Formula & System & Method & Remark & Zinc-67 quadrupolar coupling C_Q [MHz] \\
\hline
InGaZnO$_{4}$ with an amorphous structure & Zn atom (bonded to 4 O; to 5 O without the defect; 2.38 Å from the defect) at an O vacancy (charge +2; the missing O was bonded to 2 In, 1 Ga and 1 Zn; nearest metals Ga at 2.2 Å, Zn at 2.4 Å, In at 2.4 Å, In at 3.0 Å and Zn at 3.4 Å) & HSE06 on r²SCAN geometries & such values missed their lab check; a learned potential made the glass & -20.9 \\